{"formula": "CdSe₂Te₄Zn₅", "sg": "P3m1, no. 156", "xc": "PBEsol", "remark": "doubtful", "average high-frequency dielectric constant": 8.481, "orientation-averaged phonon thermal conductivity at room temperature [W/m-K]": 6.633, "phonon thermal conductivity κph in the plane normal to c at room temperature [W/m-K]": 7.271, "c-axis component of the lattice thermal conductivity tensor at room temperature [W/m-K]": 5.357, "average κL at room temperature (isotopically pure) [W/m-K]": 6.817, "n∞ (orientational average)": 2.912}
{"formula": "AuAlS2", "sg": "R-3m", "xc": "TASK", "computed energy gap [eV]": 2.7}
{"formula": "Mg2Ga2PN", "sg": "Imma", "xc": "LDA", "cell volume per atom [Å³/atom]": 16}
{"formula": "In₂La₅LuN₂", "sg": "I4/mmm, no. 139", "xc": "SevenNet-0 (machine-learned potential)", "cell volume per atom [Å³/atom]": 26}
{"formula": "Ca₄MgSTe₄", "sg": "Immm, no. 71", "xc": "HISS", "computed energy gap [eV]": 2.8}
{"formula": "hcp Au", "case": "-1% uniaxial strain along [11-20]", "xc": "r2SCAN+D3(BJ)", "near-Fermi-level density of states (DOS, window half-width ≈ 0.2 eV) [states/eV per atom]": 0.276, "mean Fermi speed [10⁵ m/s]": 14.03}
{"formula": "AlRuTi", "sg": "P6̄2m, no. 189", "xc": "PBEsol", "remark": "doubtful", "resistivity ρ at 300 K [micro-ohm cm]": 176}
{"formula": "GaMgPdRh", "sg": "F4̄3m, no. 216", "xc": "HSE06", "cell volume per atom [Å³/atom]": 14}